Calculated properties

formula & space group & system & theory & remark & result \\
\hline
AsNa₉Te₃ & Pm3̄m & - & DFT-PBEsol & doubtful & hole mass (harmonic mean over directions) 0.959 m_e \\
CoCuSe₂ & P4̄m2 & - & rVV10 & not the ground state; without LO-TO splitting & top optical phonon 238 cm⁻¹ \\
C₂H₆Cd & P2₁/c & - & r2SCAN+D3(BJ) & doubtful & lattice constant a 7.011 Å \\
CuGePd₂ & Fm3̄m & - & BEEF-vdW & - & lowest optical phonon at the zone centre (negative if imaginary) 121.1 cm⁻¹ \\
BaEuCu2Se2F2 & P4mm & - & DFT (r2SCAN) & - & reflectance at 589 nm 20.35 %; refractive index at 589 nm 2.623; extinction coefficient at 589 nm 0.216; refractive index at 193 nm 2.566; extinction coefficient at 193 nm 0.891 \\
Hg₃S₄Se₂Zn₃ & P3m1 & - & hybrid DFT (HSE06) & - & energy of formation -0.5 eV per atom \\
CoGa₄PtSc₂ & Amm2 & - & MACE-MPA-0 (machine-learned potential) & without LO-TO splitting & top optical phonon 234 cm⁻¹ \\
Mn2PtPdNi2 & P4/mmm & at 6 GPa & vdW-DF-cx & - & density of states within about 0.2 eV of the Fermi level 1.099 states/eV per atom; spin polarisation near the Fermi level -5.38 %; largest spin moment on one atom 3.411 μB \\